DFT results

Task: estimate the r2SCAN meta-GGA result for Sr2LaPtO6 (Fm-3m, No. 225).
Answer: ΔEf -2.3 eV per atom

Q: What does r2SCAN+U give for LiTiMoO4 (Cmcm)?
A: The shortest Ti–O distance is 1.78 Å, the shortest Li–O distance is 1.90 Å and the shortest Mo–O distance is 2.10 Å.